Q: What does PBEsol on HSE06 geometries give for Ga on Si's site next to interstitial Mn in diamond cubic Si (Fd-3m) (charge +1, spin 5/2, about C3v symmetry, nucleus: Si with 4 Si at 2.35 to 2.36 Å, 4.48 Å from the atom with the most spin, mean of 6 alike) (remark: the isotropic part lacks core polarization)?
A: The ²⁹Si isotropic hf coupling (A_xx + A_yy + A_zz)/3 is -1.65 MHz and the anisotropic part b of the silicon-29 hyperfine interaction (where A∥ = a + 2b) is -0.26 MHz.

Task: estimate the r2SCAN on HSE06 geometries result for a Fe(Si) center in zinc-blende silicon carbide (3C polytype, charge -1, spin 5/2, about Td symmetry, nucleus: Si with 4 C at 1.85 to 1.89 Å, 3.08 Å from the atom with the most spin, mean of 12 alike) (remark: the isotropic part lacks core polarization).
Answer: ²⁹Si isotropic hf coupling (A_xx + A_yy + A_zz)/3 -4.50 MHz and anisotropic part b of the silicon-29 hyperfine interaction (where A∥ = a + 2b) -0.57 MHz

Task: estimate the DD-PBE0 on HSE06 geometries result for a Cd(Si) center in α-quartz silicon dioxide (P3221) (charge +1, spin 3/2, about C1 symmetry, nucleus: Si with 4 O at 1.59 to 1.66 Å, 3.78 Å from the atom with the most spin) (remark: a lower, rearranged state exists; the isotropic part lacks core polarization).
Answer: ²⁹Si isotropic hf coupling (A_xx + A_yy + A_zz)/3 12.4 MHz and anisotropic part b of the silicon-29 hyperfine interaction (where A∥ = a + 2b) -0.44 MHz